Simulation summary

Calculations on RuNiSi2 (space group P21) (-3% uniaxial strain along [001]) with PBEsol yield an energy relative to the unstrained cell of 9.572 meV/atom and a uniaxial stress, positive in tension of -8.622 GPa.
Calculations on ordered Mg0.75Zn0.25O (space group No. 44) (+1% uniaxial strain along [100]) with rigid-ion Morse (force field) yield an energy relative to the unstrained cell of 0.183 meV/atom and a uniaxial stress, positive in tension of 0.508 GPa.